| crystal | symmetry | functional | remark | ΔE_f [eV/atom] |
|---|---|---|---|---|
| tetragonal Ba₃ZnP₂Te | P4/mmm | PBEsol | doubtful: it includes the strain energy of another functional's geometry | -1.03 |